Calculated properties

Ba2SrS3 (P-3m1) | PBEsol+D3(BJ) (remark: without LO-TO splitting) | maximum zone-center phonon frequency (no LO-TO splitting) 260 cm-1
PbIn2C (P6_3/mmc, no. 194) | DFT (PBEsol) (remark: without LO-TO splitting) | maximum zone-center phonon frequency (no LO-TO splitting) 352 cm-1